We ran PET-OMat-S (machine-learned potential) on MgCo6Si2Ge4 (space group P-6m2) and found that its formation energy is -0.3 eV/atom.
When a Cl substitutional on S (Cl_S) (site 2 of 6) in monoclinic TaMo3S6Se2 (space group Pm, #6) (1/12 substitution) is calculated with r²SCAN+D3(BJ) (remark: doubtful), the density of states within about 0.4 eV of the Fermi energy is 0.146 states/eV per atom.
When a Br substitutional on Te (Br_Te) in trigonal In3GaTeSe3 (space group P3m1, #156) (1/4 substitution) is calculated with MACE-MPA-0+D3(BJ) (machine-learned potential), the energy of substitution is -1.0 eV.
When a neutral Te vacancy in wurtzite HgTe (space group P63mc) (36-atom cell, Hg-rich) is calculated with DFT (LDA) (remark: doubtful: it includes the strain energy of another functional's geometry), the defect formation energy is 2.4 eV.